First-principles data

orthorhombic Ti3GeO8 in Pmmm, #47 by evGW@r²SCAN -> calculated smallest direct gap 3.759 eV
cubic ordered Ti0.5Hf0.5Cr2 in F-43m, #216 by MACE-MPA-0 (machine-learned potential) -> volume 14.3 Å³ per atom
tetragonal Al2ZnTe4 in P4/nbm, #125 by LDA -> calculated band gap 0.00 eV
orthorhombic AlPd2Mg2 in Immm, #71, uniaxial strain ∥ [001]: +1.5% by EAM (force field) (remark: doubtful: it relaxed to a cell whose proportions differ from the given one's by over 8%) -> volume 19.3 Å³ per atom
tetragonal Ti2As in P4/nmm, #129 by r2SCAN -> lowest optical phonon at the zone centre (negative if imaginary) 85.98 cm⁻¹
monoclinic ordered Zr0.5Ti0.5W2Mo3 in C2/m, #12, at the lattice parameters of ZrTiV4Mo6 by r2SCAN -> density of states within about 0.4 eV of the Fermi level 0.567 states/eV per atom
tetragonal ordered K0.5Rb0.5NaS in P4mm, #99 by MS2 -> formation energy -1.20 eV per atom
CaCu2Sn in R-3m by r²SCAN+rVV10 -> formation energy -0.26 eV per atom
hexagonal CuPdLa2Ge2 in P-6m2, #187 by PBEsol (remark: without LO-TO splitting) -> highest zone-center phonon 233 cm⁻¹
monoclinic AcK2SbSe4 in P2/m, #10 by mBEEF -> hole mass (harmonic mean over directions) 0.990 m_e
cubic diamond (C), (110)-plane biaxial strain: -3% by LDA -> calculated band gap 3.64 eV; vs expt.: unstrained C (diamond, Fd-3m): band gap 5.47 eV (300 K)
monoclinic HgSnBaO2Cl2 in Cm, #8, at the lattice parameters of SnPbHgO2Cl2 by r2SCAN -> static dielectric constant 13.6
cubic RhIr3Ti4Sb4 in P-43m, #215 by PET-OMAD-S (machine-learned potential) -> shear modulus (Hill average) 45.58 GPa, Young's modulus (Hill average) 124.5 GPa, highest zone-centre vibration of the computed cell 272.2 cm⁻¹, energy of mixing from TiRhSb and TiIrSb in the F-43m structure -0.542 meV/atom, Poisson's ratio (Hill average) 0.366, longitudinal speed of sound in a polycrystal 4.662 km/s
monoclinic ordered Sc2P0.5As0.5Bi in P2/m, #10, +1.8% [010]/[001] shear strain by r²SCAN-L -> calculated band gap 0.00 eV
trigonal AlGa4InP6 in P3m1, #156 by r2SCAN -> formation energy -0.51 eV per atom
tetragonal SnLaZn in P4/nmm, #129 by HISS+SOC -> calculated band gap 0.00 eV
monoclinic TaSrP2O8 in C2/m, #12, (001)-plane biaxial strain: +1% by HSE06 -> volume 13.9 Å³ per atom
MnP-type NiGe by HSEsol -> density of states within about 0.2 eV of the Fermi level 0.188 states/eV per atom
tetragonal ordered Zr0.5Ti0.5ZnCuIn in P-4m2, #115 by SevenNet-0 (machine-learned potential) (remark: doubtful: it relaxed to a cell whose proportions differ from the given one's by over 8%) -> lowest optical phonon at the zone centre (negative if imaginary) -26.30 cm⁻¹
rhombohedral SrS2O6 in R3, #146 by rVV10 -> formation energy -1.80 eV per atom
triclinic AlLuCdSe3Te in P1, #1 by MACE-MPA-0 (machine-learned potential) -> lowest optical phonon at the zone centre (negative if imaginary) 41.54 cm⁻¹
tetragonal Cs2TeO4 in I4/mmm, #139 by SevenNet-l3i5 (machine-learned potential) (remark: doubtful: it relaxed to a cell whose proportions differ from the given one's by over 8%) -> volume 20.9 Å³ per atom
orthorhombic ordered YFe2Sn0.5Si1.5 in Amm2, #38 by PBEsol (remark: doubtful: it relaxed to a cell whose proportions differ from the given one's by over 8%) -> magnetic moment 0.13 μB per atom
hexagonal PdO2 in P6_3mc, #186 by rev-vdW-DF2 -> calculated smallest direct gap 1.376 eV